r2SCAN+rVV10 predicts that the etch step (*NH)2(*O)SiF + H2O(g) → (*NH)(*O)SiF(OH) + *NH2 (H2O breaking the Si-N back bond) on non-crystalline Si₂N₂O with functional groups at areal densities of 1.7 nm⁻² (NH₂), 3.4 nm⁻² (OH) and 3.4 nm⁻² (NH) (starting coordination of the Si site: 1 F at 1.59 Å + 1 O at 1.64 Å + 2 N at 1.69, 1.71 Å, scissile bond 1.71 Å, A_cell = 1.18 nm²) (remark: one patch of a glass that a learned potential made; one site of one small amorphous model; the surface is metastable, as it has a lower form) has a Hirshfeld charge on the reacting Si atom at the transition state of 0.53 e, a Hirshfeld charge on the reacting O atom at the transition state of -0.29 e and a Hirshfeld charge on the reacting H atom at the transition state of 0.09 e.